{"formula": "calcium palladium fluoride (CaPdF4)", "sg": "No. 88", "xc": "r²SCAN", "heat of formation [eV per atom]": -2.71}
{"formula": "Na3HO", "sg": "Pm-3m", "xc": "r²SCAN", "heat of formation [eV per atom]": -0.82}